monoclinic Fe2Na3O2S2 (space group C2/c, No. 15) by r2SCAN meta-GGA => calculated density 3.11 g/cm^3, energy relative to the most stable decomposition products 4 meV atom⁻¹, E_coh per atom 4.06 eV/atom
monoclinic AsBr5Mn4 (space group Cm, No. 8) by r²SCAN+U+rVV10 => magnetic moment 0.00 μB/atom
tetragonal CoGaH5Li (space group P4/nmm, No. 129) by r2SCAN meta-GGA => magnetic moment 0.00 μB/atom
monoclinic PbSO4 (lead(II) sulfate) (space group C2/m, No. 12) by GGA-PBE => calculated density 4.66 g/cm^3, E_coh per atom 4.49 eV/atom; vs expt.: PbSO4 (Pnma): cohesive energy 2390.4 kJ/mol (standard enthalpy of atomisation at 298 K); PbSO4 (anglesite, Pnma): density 6.2 g/cm³ (given as specific gravity)
V2OCl2 (space group I4/mmm) by r²SCAN+rVV10 => largest local moment 1.96 μB, saturation magnetic polarisation Js 0.00 T, energy of the lowest non-ferromagnetic order relative to the ferromagnetic state -348.8 meV per magnetic atom
orthorhombic BiVO4 (BVO) (space group Amm2, No. 38) by GGA-PBE => magnetic moment 0.00 μB/atom
trigonal Be2ScSi2Ti (space group P-3m1, No. 164) by r2SCAN meta-GGA => volume per atom 13.8 Å^3/atom
cubic OsTcTi2 (space group Fm-3m, No. 225) by r2SCAN meta-GGA => volume per atom 14.7 Å^3/atom